First-principles data

According to optB88-vdW//rev-vdW-DF2, the dissociation of adsorbed CH3OH into CH2OH* and H* on Ru(10-15) bearing 1.2 2,3-dimethyl-1,3-butadiene per nm² (1.69 nm² cell, dmbd: 2,3-dimethylbutadiene) (remark: the same calculation in rev-vdW-DF2 missed its lab check on clean surfaces' barriers; any barrier to entering the layer is left out) has a transition-state energy relative to the gas-phase reactant of -0.50 eV. At the rev-vdW-DF2 level, the surface reaction NH3* → NH2* + H* on the (110) face of molybdenum with 1.1 preadsorbed C6H5CH3 per nm² (1.75 nm² cell) (remark: this method missed its lab check on clean surfaces' barriers; any barrier to entering the layer is left out) shows a transition-state energy relative to the gas-phase reactant of -0.27 eV. According to optB88-vdW//rev-vdW-DF2, CH3CH2I* decomposition to CH3CHI* and H* on the (111) face of rhodium carrying 1.9 acetylacetonate groups per square nanometer (1.57 nm² cell, acac: acetylacetonate) (remark: the same calculation in rev-vdW-DF2 missed its lab check on clean surfaces' barriers; any barrier to entering the layer is left out) has a transition-state energy relative to the gas-phase reactant of -0.28 eV.